DFT results

* clean (010) surface of β-Ga2O3, O atom (bonded to C, and to Ga of the surface; O-C 1.17 Å, O-surface Ga 2.17 Å) of intact adsorbed Mo(CO)6, coverage 0.73 per nm²: HSE06 ΔSCF on r2SCAN+rVV10 geometries (remark: not checked against measurements; the surface is metastable, as it has a lower form) core-level O 1s binding-energy shift (relative to O bonded to C in gaseous hexacarbonylmolybdenum) -0.20 eV
* hydroxyl-covered hexagonal La2O3(0001) bearing 10.0 OH groups per square nanometer, surface O atom (bonded to 3 La, and to Si of the adsorbate; 0.1 Å below the adsorbate-free surface's top heavy atom) beside reacted SiH2I2 (split into H2ISi (on O) and I (on La)), coverage 0.83 per nm²: HSE06 ΔSCF on r2SCAN+rVV10 geometries (remark: its lab check passed, but had no case like this; one of several forms of this termination; the surface is metastable, as it has a lower form; the substrate's O line converged slowly; other products may be lower; a little less sure, as it converged slowly) core-level O 1s binding-energy shift (relative to the substrate's own line) 1.85 eV